Task: estimate the binary-encounter-Bethe (BEB) theory on Hartree-Fock orbitals with an ωB97M-V threshold result for gaseous SnMe(NH2) (name: amido(methyl)tin) (remark: not checked against measurements).
Answer: total cross section for ionization by electron impact at 70 eV 10.0 Å², total cross section for ionization by electron impact at 100 eV 9.43 Å², total cross section for ionization by electron impact at 200 eV 7.16 Å², total cross section for ionization by electron impact at 500 eV 4.06 Å² and total cross section for ionization by electron impact at 1000 eV 2.43 Å²

Q: What does scalar-relativistic PBE0 give for an isolated neutral P–In atom pair (lowest state found, E(AB) − E(A) − E(B)) (remark: not checked against measurements)?
A: The V(r = 0.25 Å) is 7874.0 eV, the V(r = 0.3 Å) is 5245.7 eV, the V(r = 0.35 Å) is 3639.3 eV, the V(r = 0.4 Å) is 2555.4 eV, the V(r = 0.45 Å) is 1839.6 eV and the V(r = 0.5 Å) is 1359.2 eV.

Q: What does B2GP-PLYP-D3(BJ)//ωB97X-D3(BJ) give for the gas-phase dissociative electron attachment e⁻ + AlH2(OtBu) → AlH2 + OtBu⁻ (remark: not checked against measurements)?
A: The thermodynamic threshold energy at 0 K is 3.23 eV.

Task: estimate the rev-vdW-DF2//r²SCAN+rVV10 result for the etch step H2O2(g) → OH (on the site's neighbour Si) + OH (on the site's own Si), with the surface's Si-Si parted (the first reaction of H2O2 near the Si-O back bond of (*O)2(*SiH)SiH; O inserted in two of its back bonds) on dimerized Si(100)-(2×1) with one terminal Si-H bond per dimer atom (1.18 nm² supercell) (remark: not checked against measurements).
Answer: adsorption energy E_ads before reaction (negative = exothermic) -0.30 eV and product energy relative to the separated reactants -5.69 eV

Task: estimate the HSE06 ΔSCF on r²SCAN+rVV10 geometries result for a C atom (bonded to 3 H and N; one of 6 alike) of intact adsorbed HfCp(NMe2)3 on amorphous InGaZnO4 with 6.9 OH per nm² (coverage 0.86 per nm²) (remark: not checked against measurements; one small patch, and a learned potential made the glass; the surface is metastable, as it has a lower form).
Answer: C 1s core-level shift relative to C bonded to 3 H and one N in gas-phase CpHf(NMe2)3 -0.33 eV

Task: estimate the PBEsol result for orthorhombic Pca2₁ HfO₂ ((011) film, -1% biaxial strain, homogeneous switching via the tetragonal phase) (remark: not checked against measurements).
Answer: ΔEsw (switching barrier) 77.4 meV per formula unit and c-axis spontaneous polarization, half the polarization change on switching 56.5 μC cm⁻²

Q: What does r²SCAN+rVV10 give for an MFM capacitor at V = 0 (film: Pca21 Hf₀.₅Zr₀.₅O₂ (001), both electrodes: TiN (111) with Ti termination) (8 cation planes thick, ordered alloy, rock-salt TiN strained to fit the film, abrupt single-domain model, polarization counted from cubic fluorite, with 1 O removed for each outermost cation at its top interface, polarized toward the top interface, planes counted from the interface that the polarization points away from) (remark: not checked against measurements)?
A: The layer-projected DOS at the Fermi energy, cation layer 1 is 0.22 per eV per cation, the layer-projected DOS at the Fermi energy, cation layer 2 is 0.015 per eV per cation, the layer-projected DOS at the Fermi energy, cation layer 3 is 0.0028 per eV per cation, the layer-projected DOS at the Fermi energy, cation layer 4 is 0.0028 per eV per cation, the layer-projected DOS at the Fermi energy, cation layer 5 is 0.015 per eV per cation and the layer-projected DOS at the Fermi energy, cation layer 6 is 0.14 per eV per cation.

Q: What does transition-state theory on rev-vdW-DF2//r²SCAN+rVV10 give for the reaction N-H* + MoO2Cl2 → N-MoO2Cl* + HCl at a full inhibitor layer of benzenethiol (bound by PhSH + NH2* → C6H5S* + NH3; 3.4 per nm²), less one molecule per cell, on amorphous Si₃N₄ with 4.3×10¹⁴ cm⁻² NH₂ and 4.3×10¹⁴ cm⁻² NH (A = 1.16 nm², P = 10 Pa) (remark: not checked against measurements; its edge-sharing tetrahedra may be unusually reactive; one patch of a glass that a learned potential made; the slab has a lower form; with estimated vibrations)?
A: The kB T² d ln k/dT for the reaction from the adsorbed state at 400 °C is 1.27 eV, the log10 of the first-order rate constant for reaction of the adsorbed species, in s⁻¹, at 400 °C is 3.7 and the log10 of the reactive sticking probability at 400 °C is -6.9.

Task: estimate the LDA result for rutile-structured TiO₂ ((100) film at +2% biaxial strain, space group Pnn2, the ideal rutile cell's axes, single domain at 0 K and fixed strain) (remark: the same calculation in r2SCAN+rVV10 missed its lab check; functionals disagree on how polar it is; the cell is polar, so this may be a frozen ferroelectric's response; undoped rutile TiO2 comes out much too soft).
Answer: average total (electronic + ionic) dielectric constant 600, static εr perpendicular to the film surface 221, static dielectric constant along a 221, static relative permittivity along the b axis 500 and static dielectric tensor component εcc 1070

Q: What does r²SCAN+rVV10 give for tetragonal (P42/nmc) Hf₀.₅Zr₀.₅O₂ doped with 6.25 at.% Ti (cation basis) (lattice-matched to the polar phase's (111) plane under +2% biaxial strain, own minimum-energy orientation, cation disorder from a single Hf₁₅Zr₁₅Ti₂O₆₄ SQS) (remark: not checked against measurements; the tetragonal cell is distorted, and is tetragonal only on average)?
A: The ⟨ε∞⟩ is 4.95.

Q: What does DD-r²SCAN give for N at the O position (NO) in theta-aluminium oxide [C2/m] (minimum-energy configuration at every charge state) (remark: not checked against measurements)?
A: The relaxation volume ΔV_rel of the +1 charge state, Fermi energy at the valence band edge is 3.9 Å³, the relaxation volume for q = +1, EF at the CBM is 11.1 Å³, the change in formation energy per unit tensile biaxial strain in the (001) plane for charge state +1 with the Fermi level at the valence band maximum is -244 meV/% and the slope of defect formation energy vs. tensile strain, uniaxial stress along [100], charge +1, Fermi level at the valence band edge is -142 meV/%.

Task: estimate the rev-vdW-DF2 result for the bond scission of adsorbed AlH(CH₃)₂Br that gives AlH(CH₃)Br* and CH₃* on the Al-terminated (110) surface of Al₃Ti (remark: the saddle is mainly another motion than the bond's breaking).
Answer: Al-C bond length in the transition state (breaking bond) 2.04 angstrom, ν_imag of the transition state (magnitude, slab frozen) 47 cm⁻¹, net atomic Bader charges summed over the adsorbate in the transition state -1.26 e and ZPVE correction to the forward barrier height -0.03 eV

Q: What does r²SCAN give for an O atom (bonded to 1 In and 2 Ga; 3.34 Å from the defect) at an O vacancy (charge +2; the missing O was bonded to 3 Ga; nearest metals Ga at 2.1 Å, Ga at 2.6 Å, Ga at 2.7 Å, Ga at 3.1 Å and Ga at 3.4 Å) in amorphous In-Ga mixed oxide with a molar In-to-Ga ratio of 1:5 (remark: such values missed their lab check; a learned potential made the glass; includes a lasting rearrangement of the glass)?
A: The nuclear quadrupole coupling constant C_Q of ¹⁷O is 4.83 MHz and the quadrupolar asymmetry parameter ηQ is 0.18.

Task: estimate the LAK on r²SCAN geometries result for an H atom (neighbours In at 1.88 Å (which has 5 O), Ga at 1.97 Å (4 O), Ga at 2.06 Å (4 O); nearest O at 2.43 and 2.44 Å) at interstitial H (charge -1; as H on metal; nearest metals In at 1.9 Å, Ga at 2.0 Å, Ga at 2.1 Å, Ga at 2.8 Å and Zn at 3.4 Å) in amorphous 4:2:3 indium-gallium-zinc oxide (remark: such values missed their lab check, which had only other elements; a learned potential made the glass; usually not the lowest form at this charge).
Answer: ²H quadrupolar coupling constant (C_Q) -0.038 MHz and quadrupolar asymmetry parameter ηQ 0.48

Task: estimate the non-spin-polarized r²SCAN+rVV10//rev-vdW-DF2 in VASP result for the reaction MoOCl4* + Si* → MoOCl3* + SiCl* on Mo5Si3(110) (remark: the same calculation in rev-vdW-DF2 missed its lab check; these minima needn't be the lowest).
Answer: forward barrier height from the neighboring reactant-side minimum to the saddle point 0.244 eV and reverse barrier height measured from the first local minimum past the saddle point 0.438 eV

Task: estimate the ωB97X-D3(BJ) result for the TS structure for the gas-phase reaction between WF₆ and B(OH)(OSiH₃)₂ forming W(OB(OSiH₃)₂)F₅ with loss of HF (singlet path; second reactant: a molecular model of boron's hydroxyl; surface modeled: silica).
Answer: r(W–F) for the bond being broken 2.22 angstrom, Mayer bond order of the breaking W–F bond 0.46, r(H–O) for the bond being broken 1.29 angstrom, Mayer bond order of the breaking H–O bond 0.31, length of the forming W–O bond 2.02 angstrom and Mayer's bond order for the nascent tungsten-oxygen bond 0.77

Task: estimate the scalar-relativistic r²SCAN result for an isolated pair of neutral Be and I atoms (lowest electronic state found, spin-unrestricted) (remark: the basis may hold a barely bound electron too tightly).
Answer: ⟨S²⟩ at 0.3 Å 0.75

Task: estimate the r²SCAN+rVV10 result for the band of the antisymmetric N-C stretch of CH3 bonded to N (mixed with the skeletal bend at Hf bonded to three N and three Ru; one mode per cell) at the reacting site after the step Hf(NMe2)4 → Hf(NMe2)3* + NMe2* on bare Ru(0001) (1.0 nm² cell) (remark: the product may have lower forms).
Answer: average length of the bonds undergoing the stretching vibration 1.446 angstrom, axial component of the bond's Cartesian interatomic force constant 20.4 eV/Å² and contribution of the assigned motion to the band 62 %

Task: estimate the rev-vdW-DF2//r²SCAN+rVV10 result for the reaction Hf(NMe2)4 → C8H23HfN4* + H* (by C-H scission; Hf(NMe2)4 = tetrakis(dimethylamido)hafnium) at a full inhibitor layer of aniline (bound by aniline → C6H6N* + ½ H2; 4.3 per nm²), less one molecule per cell, on clean NiAl(110) (0.92 nm² surface unit cell) (remark: not checked against measurements; a product has no bond to the surface, and might desorb).
Answer: reaction energy with the products still adsorbed, referenced to the separated reactants 0.08 eV

Task: estimate the r²SCAN result for indium [I4/mmm] (body-centred tetragonal structure, in tension along [001], other stresses relaxed) (remark: in r2SCAN the structure is unstable, or nearly so, even before it's strained).
Answer: shortest In–In bond length at peak stress among bonds present in the unstrained crystal 3 angstrom and max. In-In interatomic distance at max. stress (zero-strain neighbor list) 4.12 angstrom

Task: estimate the ωB97M-V/SMD//B3LYP-D4 result for the second transition state in the aqueous oxidation of the Si-Si bond of SiH2(SiH3)-SiH3 (a cluster model of silicon) by HO2⁻ (3 further explicit waters, etchant at 1 mol/L, multistep oxidation; at this point: Si-O forms, Si-Si breaks and O-O breaks).
Answer: Wiberg index of the scissile Si–Si bond to the leaving group 0.64, intrinsic atomic orbital partial charge on the central silicon atom 0.08 e, IAO-derived partial atomic charge on the Si being displaced 0.72 e and WBI of the forming Si–O bond 0.14

Q: What does HSE06 band edges on the r²SCAN+rVV10 line-up give for an MFM capacitor at V = 0 (film: Pca21 Hf₀.₅Zr₀.₅O₂ (001), both electrodes: TiC (111) with C termination) (8 cation planes thick, ordered alloy, rock-salt TiC strained to fit the film, single domain, polarization counted from cubic fluorite) (remark: this method missed its lab check; an electrode reconstructed; an interface reacted)?
A: The electron barrier Φe at the interface with negative bound polarization charge is 2.41 eV, the n-type SBH (polarization into the interface) is 2.62 eV, the p-type SBH (polarization away from the interface) is 3.41 eV and the hole Schottky barrier height with polarization pointing toward the interface is 3.19 eV.

Q: What does RPBE//rev-vdW-DF2 give for the reaction HiPr-amd* → iPr-amd* + H* on Ni-terminated δ-Ni2Si(100) (axes b < a < c) (HiPr-amd: N,N'-diisopropylacetamidine, iPr-amd: N,N'-diisopropylacetamidinate)?
A: The activation energy (Ea) relative to the adsorbed reactant state is 1.10 eV and the apparent activation barrier, referenced to the gas-phase reactant is 0.84 eV.

Q: What does LAK on r²SCAN geometries give for an O atom (bonded to 1 In and 2 Ga; 2.67 Å from the defect) at an O vacancy holding one H (charge -1; as H on metal; the missing O was bonded to 1 In, 2 Ga and 1 Zn; nearest metals Ga at 1.6 Å, In at 1.8 Å, Ga at 2.1 Å, Zn at 2.6 Å and Zn at 3.6 Å) in amorphous In-Ga-Zn oxide (In:Ga:Zn = 1:2:1) (remark: such values missed their lab check; a learned potential made the glass; metals trap two of the electrons, and in HSE06 such forms are almost never as stable as charge +1)?
A: The nuclear quadrupole coupling constant C_Q of ¹⁷O is 5.64 MHz.